Computed values

According to DFT-r2SCAN, Mn2Lu (Cmcm) has a net magnetization of 0.01 μ_B/atom.